When Mg8Rh2Cu (No. 12) is calculated with r²SCAN, the average Mg Bader charge is 1.42 e, the average Rh Bader charge is -4.23 e and the average Cu Bader charge is -2.94 e.